Calculated properties

formula	space group	system	functional	chroma	flat-surface solar absorptance [%]	luminous transmittance in daylight (10 nm film) [%]	photon-energy span of the hyperbolic band [eV]	difference in %R between polarizations (λ = 282 nm) [points]
SrMg<sub>2</sub>Cd<sub>2</sub>	I4/mmm	wavelength: 282, thickness: 10	r2SCAN+rVV10	11	26	38	0.00	3